Calculations on Mg at the Σ5 (001) twist grain boundary in fcc Ir (one solute atom per 0.74 nm²) with GGA-PBEsol (remark: the same calculation in r2SCAN missed its lab check) yield an energy change on moving the solute from a substitutional site in bulk Ir to the most stable segregation site of -0.55 eV.

Calculations on Ru on Ti's site in tetragonal SrTiO3 [I4/mcm] (charge +2, spin 1, about C1 symmetry) with PBEsol on HSE06 geometries (remark: some of the distortion may be the host's own) yield a total oxygen spin population of 0.81 electrons, a total ruthenium spin population of 1.11 electrons, a total strontium spin population of 0.03 electrons and a total titanium spin population of 0.05 electrons.

Calculations on gaseous WF3Cl3 (name: trichlorotrifluorotungsten) with binary-encounter-Bethe (BEB) theory on G0W0 levels//ωB97X-D3(BJ) (remark: not checked against measurements) yield a σ_max (total electron-impact ionization) of 17.0 Å² and an electron energy at the peak of the ionisation cross section of 85 eV.

With rev-vdW-DF2, we obtain for the reaction AlH(CH3)2* → AlH(CH3)* + CH3* on Al-terminated RuAl(100) precovered with 2.5 (EtCp) per nm² (simulation cell of 1.61 nm² in the surface plane) (remark: this method puts whole depositions too far uphill; the layer rearranges into a higher form than its reference, and a lower one may exist; the search may have missed a lower arrangement of the layer) a reaction energy with each species adsorbed separately of 0.23 eV.

Calculations on the gas-phase addition Nb((CH3)3CN)(N(CH3)2)3 + N2H4 → Nb((CH3)3CNH)(N(CH3)2)3(NH2NH) with transition-state theory with Eckart tunneling on PBE0-D3(BJ)//ωB97X-D3(BJ) (remark: not checked against measurements; may be far slower at low pressure) yield a log₁₀ of the second-order rate constant (cm³ molecule⁻¹ s⁻¹) in the infinite-pressure limit at 100 °C of -23.5, a log₁₀ of the second-order rate constant (cm³ molecule⁻¹ s⁻¹) in the infinite-pressure limit at 200 °C of -21.8, a log₁₀ of the second-order rate constant (cm³ molecule⁻¹ s⁻¹) in the infinite-pressure limit at 300 °C of -20.5 and a log₁₀ of the second-order rate constant (cm³ molecule⁻¹ s⁻¹) in the infinite-pressure limit at 400 °C of -19.6.

Calculations on the third transition state in the aqueous cleavage of the Si-N bond of Si(NH2)(OH)2-NHSiH3 (a cluster model of silicon nitride) by F⁻ with NH4⁺ (3 further explicit waters, etchant at 1 mol/L, its parts already together, associative path; at this point: Si-N breaks and H transfer) with ωB97M-V/SMD//B3LYP-D4 yield a Wiberg bond order (WBO) of the silicon–nitrogen bond to the leaving group of 0.10, an IAO partial charge of the central Si of 1.92 e and an intrinsic atomic orbital (IAO) charge of the departing nitrogen of -1.01 e.

With HSE, we obtain for an O vacancy in amorphous In-Hf oxide (In:Hf = 5:1) (mean over 5 sites with 3 In + 1 Hf around the O site) (remark: a learned potential made the glass; probably too shallow; leaves out levels buried in the valence band; some of its traps are shallow in r2SCAN, and may ionise in a larger cell) an Ed − EC (filled KS defect level), q = 0 of -0.99 eV.

With PW6B95-D3(BJ)//ωB97X-D3(BJ), we obtain for the gas-phase abstraction RhH(CO)4 + CF3 → Rh(CO)4 + CHF3 (remark: the same calculation in ωB97M-V missed its lab check on activation energies) an enthalpy of the doublet transition state relative to the separated reactants at 298 K of -4.0 kJ mol⁻¹.

Calculations on an In atom (bonded to 6 O; 3.45 Å from the defect) at an O vacancy holding one H (charge +1; as H on metal; the missing O was bonded to 3 In and 1 Zn; nearest metals In at 2.0 Å, Zn at 2.3 Å, In at 2.4 Å, In at 2.5 Å and Zn at 2.8 Å) in a-InGaZnO (In:Ga:Zn = 2:1:3) with r²SCAN (remark: not checked against measurements; a learned potential made the glass; without the cell's charged background, about 0.2 eV higher per unit of positive charge; with the core hole its sign may differ) yield an initial-state contribution to the In 1s binding energy shift from the average over In atoms in the defect-free film of 0.08 eV and a ΔEB(In 1s, initial state) with respect to the same site in the defect-free cell of -0.03 eV.

Calculations on an As vacancy near the interface of Al2O3 on an As-terminated In0.5Ga0.5As(001) surface (d = 9.7 Å from interface 1 on the In0.5Ga0.5As side, upper In0.5Ga0.5As (001) face with As termination contacting Al2O3, 2×Ga + 2×In coordination) with HISS (remark: one site in one model; a metastable level in HSE06; the same calculation in HSE06 missed its lab check) yield an ε(+3/+2) − E_VBM, In0.5Ga0.5As of 0.15 eV.

With HISS, we obtain for V_N defect in the interface region of a-Al2O3 on a-Si3N4 (3.1 Å from interface 2 in a-Si3N4, coordinated by 3 Si) (remark: one site in one model; a metastable level in HSE06; not converged with the cell's size; the same calculation in HSE06 missed its lab check) a thermodynamic charge-state transition energy (+1/0) measured from the valence band top of amorphous Si3N4 of 3.70 eV.

Calculations on the Al(Ga)-Li(Ga) associate in wurtzite GaN [P6_3mc] (charge -1, spin 1/2, about C1 symmetry, nucleus: N with 3 Ga at 1.94 Å, with the most spin) with HSE yield an isotropic ¹⁴N hfcc of 30.1 MHz, a ¹⁴N dipolar HFCC A_dip (A∥ = A_iso + 2A_dip) of 36.6 MHz, an e²Qq/h (¹⁴N) of 4.31 MHz, an electric field gradient asymmetry parameter of 0.00, a N↑ − N↓ in the atom's Voronoi cell of 0.791 electrons and a PAW-sphere s spin population of the atom of 0.021 electrons.

With r²SCAN, we obtain for an In atom (bonded to 5 O; 3.51 Å from the defect) at an O vacancy holding one H (charge -1; as H on metal; the missing O was bonded to 4 In; nearest metals In at 1.7 Å, In at 1.9 Å, In at 2.6 Å, In at 2.6 Å and In at 4.0 Å) in amorphous In-Ga-Zn oxide (In:Ga:Zn = 10:1:1) (remark: such values missed their lab check, which had only other elements; a learned potential made the glass; it may ionize in a larger cell; metals trap two of the electrons, and in HSE06 such forms are almost never as stable as charge +1) a ¹¹⁵In NMR quadrupolar coupling parameter C_Q of 317 MHz and a quadrupolar asymmetry parameter ηQ of 0.65.

With HSE, we obtain for H_i defect in amorphous In-Ga-Mg oxide, cation ratio In:Ga:Mg = 1:1:1 (N = 154 atoms, sample 3) (remark: a learned potential made the glass; the activation energy is too high, to judge by measurements on In-Ga-Zn oxides) a long-range diffusion barrier relative to the most stable site, q = +1 of 1.52 eV.

Calculations on an Al vacancy near the interface of pseudomorphic Al0.25Ga0.75N on GaN(0001) (1.0 Å into the Al0.25Ga0.75N from interface 2, the N face, (000-1), of GaN against Al0.25Ga0.75N, at a site bonded to 4 N) with HSE (remark: one site in one model; the defect moves or rebonds away from this site; this method missed its lab check) yield an isotropic hyperfine coupling constant A_iso of the 14N nucleus with the most spin density, charge state +4 of 62.4 MHz.

With HSE06 on r2SCAN geometries, we obtain for AlN (P63mc) with P on 2.78% of the N sites (1.3×10²¹ cm⁻³) (periodic array of neutral dopants, at the undoped r2SCAN lattice, no spin-orbit coupling) (remark: not checked against measurements) a free carriers per dopant in the host bands of 0.00, a calculated undoped band-gap energy Eg0 of 5.582 eV and a calculated HOMO–LUMO gap of the doped supercell over the sampled k-points of 4.737 eV.